Calculated properties

| Crystal | Symmetry | System | Functional | Remark | Result | experimental value |
|---|---|---|---|---|---|---|
| SnHfO₄ | Cmmm | +0.5% biaxial strain parallel to (001) | r²SCAN | - | distance from oxygen to the furthest atom in its first coordination sphere 2.091 Å; strain component in the direction normal to (001) -0.321 % | - |
| calcium metatantalate (CaTa₂O₆) | C2/m | - | PBEsol | - | ε(0) 13.5 | CaTa2O6 (phase not stated): static permittivity 21.2 (ceramic, microwave frequency) |
| VSi | Pnma | - | PET-OMAD-S (machine-learned potential) | - | cell volume per atom 12.8 Å^3/atom | - |
| Al₃Zn₃Sb₂AsSe₃ | Cm | - | r²SCAN | - | heat of formation -0.60 eV per atom | - |
| ordered Ba₀.₅Sr₀.₅Ru₂P₂ | Cmmm | - | r²SCAN | - | heat of formation -1.06 eV per atom | - |
| ordered Mg₀.₆Cd₀.₄O | C2/m | - | r2SCAN+D3(BJ)-ATM | - | cell volume per atom 10.8 Å^3/atom | - |
| Rb₂GeF₂Cl₄ | C2/m | - | HSE06 | - | calculated VBM–CBM gap 4.75 eV | - |
| Mo2PtRh | Pmm2 | - | r²SCAN | - | ρ(300 K) 11.5 micro-ohm cm | - |
| Cd₂Ca₂AsS₂Cl | Imm2 | - | r²SCAN | - | average electron effective mass 0.21 mₑ | - |
| ordered Sn₀.₈Ge₀.₂Te | I4 | [100], [001] shear strain component = +3.38% | PET-OMat-S (machine-learned potential) | doubtful: the cells may differ in a second way, such as a distortion that only some of them made, so their differences needn't come from the stated change; without LO-TO splitting | highest optical phonon frequency at Γ 132 cm⁻¹ | - |
| Ge₄P₅N₃ | R3 | - | PBEsol | doubtful: the cell and its end members may not have kept one structure | excess enthalpy over a mechanical mixture of Pa-3 GeN₂ and Pa-3 GeP₂ 150.2 meV atom⁻¹ | - |
| ordered Ag₂AuTa₀.₅Nb₀.₅Se₄ | P-4m2 | - | PBEsol | - | bulk modulus B 29 GPa | - |
| Pt₈Zr | I4/mmm | - | PBEsol | - | cell volume per atom 15.4 Å^3/atom | - |
| GaPdZrLi | F-43m | - | PET-OMAD-S+D3(BJ) (machine-learned potential) | - | bulk modulus B 129 GPa | - |
| ordered In₀.₇₅Al₀.₂₅As₀.₅Sb₀.₅ | P3m1 | ε_[0001] = +2%, uniaxial | MS2 | - | calculated VBM–CBM gap 0.00 eV | - |
| AgZn₄Y | F-43m | - | MS2 | - | calculated VBM–CBM gap 0.00 eV | - |
| In3P2As | Imm2 | - | PBEsol | doubtful: the gap is so narrow that the bands may be inverted | average electron effective mass 0.02 mₑ | - |
| Te₂Se | R3m | +1.2% biaxial strain parallel to (0001) | MN15 | - | calculated VBM–CBM gap 1.64 eV | - |
| AuScO₂ | P6₃/mmc | - | r2SCAN+D3(BJ)-ATM | without LO-TO splitting | highest optical phonon frequency at Γ 700 cm⁻¹ | - |
| BaInSb | P3m1 | - | PET-MAD-S 1.6 (machine-learned potential) | without LO-TO splitting | highest optical phonon frequency at Γ 134 cm⁻¹ | - |
| LiAuCa | Imm2 | - | LAK | - | DOS within ~0.2 eV of E_F 0.439 states/eV per atom | - |
| NiPtCo₂ | I4/mmm | - | PBEsol | - | C12 210.1 GPa; C13 181.7 GPa; C33 358.6 GPa; C44 141.0 GPa; highest spin moment of any atom 1.772 μ_B; Poisson's ratio (Voigt–Reuss–Hill average) 0.296 | - |
| CuAlTe2 | I-42d | +1.5% biaxial strain in the (100) plane | LDA | - | calculated VBM–CBM gap 0.93 eV | unstrained CuAlTe2 (chalcopyrite, I-42d): band gap 2.06 eV (300 K) |
| In2Al3GaP6 | P1 | - | r²SCAN | - | harmonic mean of the directional hole effective masses 0.294 mₑ; highest Gamma-point phonon wavenumber of the calculated cell 443.4 cm⁻¹; excess enthalpy over a mechanical mixture of Cc InAl₂P₃ and Cc InGa₂P₃ 0.788 meV atom⁻¹ | - |
| TaWNb2S8 | P3m1 | - | SCAN+rVV10 | - | cell volume per atom 19.2 Å^3/atom | - |
| GaPt₂Hf | P6₃/mmc | +1.5% biaxial strain parallel to (11-20) | HISS | - | calculated VBM–CBM gap 0.00 eV | - |
| Sb2AsS2 | C2/m | - | HSE06+D3(BJ) | - | calculated VBM–CBM gap 0.35 eV | - |
| Ti₂N₂O | I4/mmm | - | PBEsol | - | cell volume per atom 13.9 Å^3/atom | - |
| zinc metavanadate (ZnV₂O₆) | Amm2 | - | EV93 | - | average electron effective mass 1.83 mₑ | - |
| Cu₂CaSiS₄ | I-42m | - | PET-MAD-S 1.6 (machine-learned potential) | without LO-TO splitting | highest optical phonon frequency at Γ 504 cm⁻¹ | - |
| K₂TeCl₄I₂ | I4/m | - | PBEsol | without LO-TO splitting | highest optical phonon frequency at Γ 260 cm⁻¹ | - |
| HgAg₂GeTe₄ | I-4 | - | LDA | - | lowest ω_opt(Γ) (< 0 if imaginary) 18.00 cm⁻¹ | - |